First-principles data

GGA-PBEsol predicts that InGa4AlP6 (Pmm2) has a formation enthalpy of -0.39 eV per atom.
AM05 predicts that W2Ru3Ni (Cm) (remark: doubtful: it includes the strain energy of another functional's geometry) has a formation enthalpy of 0.16 eV per atom.